Calculated properties

[r²SCAN] SrNiP (space group P-6m2): net moment = 0.0 μB per atom
[r²SCAN] monoclinic SrGe₇N₁₀ (space group Pc): net moment = 0.0 μB per atom
[r²SCAN+rVV10] SmSb3Se6 (space group P21/m) (remark: 4f moments left out): net moment = 0.0 μB per atom
[PBE0] rhombohedral Y₃IrO₆ (space group R-3): net moment = 0.0 μB per atom
[r²SCAN] HfTiN2 (space group C2/m): net moment = 0.0 μB per atom
[r²SCAN] hexagonal La₅Ge₃ (space group P6₃/mcm) (remark: the magnetic order is undecided): net moment = 0.2 μB per atom
[r²SCAN+rVV10] tetragonal CaGdMg₂ (space group P4/mmm): net moment = 0.0 μB per atom
[r²SCAN+rVV10] rhombohedral Li₃Ga₁₄ (space group R3m): net moment = 0.0 μB per atom
[r²SCAN] hexagonal Cu₃As (space group P6₃/mmc): net moment = 0.0 μB per atom
[r²SCAN] orthorhombic La₃Ni₂Ga₂ (space group Pbcm): net moment = 0.0 μB per atom
[r²SCAN+rVV10] monoclinic AuInI₄ (space group C2/c): net moment = 0.0 μB per atom
[PBEsol] orthorhombic Hf₂CuN (space group Cmcm): net moment = 0.0 μB per atom